Calculated properties

According to PBE, the point defect Bi_Sb[0] in a sheet of BiSbSeTe2 (supercell of 20 atoms) has an electron affinity of 4.51 eV.
According to revPBE, monoclinic TiGeN2O [Cc] (remark: doubtful) has an electron effective mass of 2.12 electron masses.
At the r²SCAN+D3(BJ) level, MoW2VS8 [Pmm2] shows a density of states within about 0.4 eV of the Fermi level of 0.218 states/eV per atom and an energy of mixing from W3VS8 and Mo3VS8 in the Pmm2 structure of -1.840 meV/atom.
At the r2SCAN level, a two-dimensional (2D) nanosheet of Ga3Te2Se shows a formation energy of -0.50 eV per atom.